First-principles data

According to HSE06@PBE, ordered LiTa$_{0.5}$Nb$_{0.5}$O$_3$ (Fm$\bar{3}$m) has a calculated minimum vertical band gap of 3.829 eV.